First-principles data

Calculations on the (100) surface of Fe3Co (space group Pmma) (5.9 Å film) with LDA yield a work function of 4.92 eV.